Simulation summary

Boltzmann equation in the hybrid HSE06 predicts that orthorhombic perovskite strontium hafnate in Pnma, orthorhombic (temperature: 600) has an orientationally averaged κ_ph at T = 600 K from the BTE with HSE06 force constants of 2.46 W/mK, a HSE06 Boltzmann-transport lattice thermal conductivity κ_l along the poorest-conducting direction at 600 K of 2.45 W/mK, a κ_L,max/κ_L,min at 600 K (HSE06, BTE) of 1.01, an average fractional linewidth Γ/ω at T = 600 K from the HSE06 phonon BTE of 6.30 % and a proportion of lattice thermal conductivity due to interband phonon tunnelling at 600 K (Boltzmann transport, HSE06) of 28.00 %.